{"formula": "Mg3BN3", "sg": "P4/mmm, no. 123", "xc": "LMBJ", "remark": "doubtful", "harmonic average of the effective mass of holes over crystal directions [m_0]": 1.021}
{"formula": "Pb3ZnSn2S6", "sg": "C2/m", "xc": "PBEsol", "harmonic average of the effective mass of holes over crystal directions [m_0]": 0.138, "polycrystalline shear modulus in the Voigt-Reuss-Hill approximation [GPa]": 21.30, "isotropic Young's modulus in the Voigt–Reuss–Hill (VRH) scheme [GPa]": 55.09, "Poisson's ratio (Hill)": 0.293, "vL (polycrystal) [km/s]": 3.328}
{"formula": "InAlPSb", "sg": "Cm, no. 8", "xc": "MGGAC", "remark": "doubtful", "harmonic average of the effective mass of holes over crystal directions [m_0]": 0.284}
{"formula": "InAl4Sb2P3", "sg": "Cm, no. 8", "xc": "MS-B86bl", "remark": "doubtful", "harmonic average of the effective mass of holes over crystal directions [m_0]": 0.373}
{"formula": "Al2CO", "sg": "R-3m, no. 166", "xc": "PBEsol", "harmonic average of the effective mass of holes over crystal directions [m_0]": 0.619, "polycrystalline shear modulus in the Voigt-Reuss-Hill approximation [GPa]": 128.7, "isotropic Young's modulus in the Voigt–Reuss–Hill (VRH) scheme [GPa]": 316.4, "elastic stiffness c11 [GPa]": 387.8, "elastic stiffness c12 [GPa]": 116.0}
{"formula": "Rb2Zn2OSe2", "sg": "C2/m, no. 12", "xc": "r²SCAN", "harmonic average of the effective mass of holes over crystal directions [m_0]": 0.672, "ω_max(Γ) of the simulation cell [cm⁻¹]": 651.5}
{"formula": "Sn2As2STe4", "sg": "P-3m1", "xc": "r2SCAN-L", "harmonic average of the effective mass of holes over crystal directions [m_0]": 0.125}
{"formula": "Cu2HOCl", "sg": "P4mm, no. 99", "xc": "MS1", "remark": "doubtful", "harmonic average of the effective mass of holes over crystal directions [m_0]": 3.306}